DFT results

* tetragonal lanthanum scandium rhodium silicide (LaScRhSi2) (I-4m2, No. 119), (100) surface plane, thickness t = 6.2 Å: HISS calculated band gap 0.00 eV
* orthorhombic NiAg2Cu5 intermetallic (Pmmm, No. 47), Zn atom occupying a Cu lattice site (next to 2 Ag and 10 Cu), substitution level 1/20: GGA-PBEsol density of states within about 0.4 eV of the Fermi level 0.434 states/eV per atom
* orthorhombic Sr2Ag4GaSn3 intermetallic (C222, No. 21), Sb atom occupying a Sn lattice site (4-fold site), substitution level 1/9: r²SCAN density of states within about 0.4 eV of the Fermi level 0.419 states/eV per atom
* orthorhombic ordered W0.5Mo0.5S1.5Se0.5 (Pmc21, No. 26), isolated sheet, 3-layer stack: r²SCAN+D3(BJ)-ATM (remark: doubtful) electron affinity 5.03 eV